Computed values

Compound, Space group, Method, Result, experimental value
AlWO4, C2/m, r²SCAN, ρ 7.69 g cm⁻³; energy above the lowest-energy combination of other phases -16 meV/atom; cohesion energy 6.53 eV/atom, density = 7.69 g/cm³ (single crystal)
NaPbCl3, R-3, r2SCAN+rVV10, ρ 3.96 g cm⁻³; energy above the lowest-energy combination of other phases 52 meV/atom; cohesion energy 3.32 eV/atom, -
Tc3Sb4As3, Im-3m, r²SCAN, ρ 8.52 g cm⁻³; energy above the lowest-energy combination of other phases 104 meV/atom; cohesion energy 3.85 eV/atom; electronic density of states at the Fermi level N(EF) 0.49 per eV per atom, -
RaBe3O4, P-62c, r²SCAN, ρ 5.87 g cm⁻³; energy above the lowest-energy combination of other phases 10 meV/atom; cohesion energy 5.88 eV/atom, -